Calculated properties

α-alumina, V_O–Zn_Al complex, energetically preferred configuration in each charge state | HSE06 (remark: not checked against measurements) | transition level above valence band (+1/0) 3.79 eV | pressure coefficient of the transition level's height above the valence band (+1/0) -15 meV/GPa | pressure coefficient of the transition level's depth below the conduction band (+1/0) 66 meV/GPa